First-principles data

| Crystal | Space group | Case | Theory | Remark | Result | expt. |
|---|---|---|---|---|---|---|
| MgCd2Se3 | #186 | - | PET-OMAD-S+D3(BJ) (machine-learned potential) | - | c44 10.48 GPa; Poisson's ratio (Voigt–Reuss–Hill average) 0.396; polycrystalline longitudinal sound velocity 3.697 km/s; polycrystalline transverse sound velocity 1.532 km/s; Debye temperature from elastic constants 172.8 K | - |
| InGa3As4 | #156 | - | DFT (PBE) | doubtful | c44 27.98 GPa; Poisson's ratio (Voigt–Reuss–Hill average) 0.262; empirical Vickers hardness estimate 4.813 GPa; polycrystalline longitudinal sound velocity 4.381 km/s; polycrystalline transverse sound velocity 2.489 km/s; Debye temperature from elastic constants 281.1 K | - |
| TiC | #225 | in the unit cell of HfC | DFT (PBEsol) | - | c44 134.9 GPa; Poisson's ratio (Voigt–Reuss–Hill average) 0.127; polycrystalline longitudinal sound velocity 7.547 km/s; polycrystalline transverse sound velocity 4.934 km/s; Debye temperature from elastic constants 699.2 K | unstrained TiC (rock salt, Fm-3m): Poisson's ratio = 0.182 |
| Mn3FeGe4 | #146 | - | MACE-MPA-0 (machine-learned potential) | - | c44 71.40 GPa; Poisson's ratio (Voigt–Reuss–Hill average) 0.229; polycrystalline longitudinal sound velocity 5.056 km/s; polycrystalline transverse sound velocity 2.998 km/s; Debye temperature from elastic constants 416.6 K | - |